When RbCl (NaCl type, Fm-3m) is measured, the band gap is 8.2 eV. rubidium chloride (P63/mmc, No. 194) was studied in TASK, where its computed smallest valence-to-conduction band gap at the same k-point equals 8.057 eV.